ordered Hf$_{0.5}$Ti$_{1.5}$Zn (space group P4mm, No. 99), lattice parameters set to HfTi$_3$Cu$_2$ values
functional: HSE
calculated band gap: 0.00 eV

W$_2$Ru$_3$Al$_3$ (space group Amm2, No. 38)
functional: HSE
calculated band gap: 0.00 eV

ordered In$_{0.8}$Al$_{0.2}$Sb$_{0.6}$P$_{0.4}$ (space group Cm, No. 8), biaxial ε$_∥$ = -0.5%, (001) plane
functional: r2SCAN+D4
calculated band gap: 0.49 eV

zinc blende GaN, biaxial ε$_∥$ = +2.4%, (110) plane
functional: HSE12s
calculated band gap: 2.78 eV
expt.: unstrained GaN (zincblende, F-43m): band gap 3.3 eV (0 K, direct)

ordered TaSi$_{0.5}$Ge$_{1.5}$ (space group Cm, No. 8)
functional: HISS+SOC
calculated band gap: 0.00 eV
expt.: TaSi0.5Ge1.5 (alloy): band gap 0 eV (metallic, no gap)

BeZnSe2 (space group Pmc21)
functional: TASK
calculated band gap: 3.86 eV

ordered Cd$_{0.5}$Zn$_{0.5}$Te (space group Pmm2, No. 25)
functional: RS-DDH
calculated band gap: 1.69 eV

Cu3TaS2Te2 (space group Cmm2), +3% uniaxial strain along [010]
functional: mTASK
calculated band gap: 1.69 eV

Cd3Hg3SeTe5 (space group Pmm2)
functional: HSE
calculated band gap: 0.60 eV

LaLuZrGa$_2$ (space group I$\bar{4}$m2, No. 119), at 8 GPa
functional: HSE
calculated band gap: 0.00 eV

LaIrGa$_3$ (space group I4mm, No. 107)
functional: r²SCAN
calculated band gap: 0.00 eV

Na2SnSTe2 (space group P3m1), on the lattice of Ag2SnSTe2
functional: HSE
calculated band gap: 0.00 eV